DFT results

Task: estimate the GGA-PBEsol result for Sc3RhGaAl2Ge2 in Amm2.
Answer: bulk modulus B 113 GPa

Task: estimate the GGA-PBEsol result for a molybdenum-for-vanadium substitution in tetragonal VRuGa in I4mm (1 in 9).
Answer: energy of substitution 0.61 eV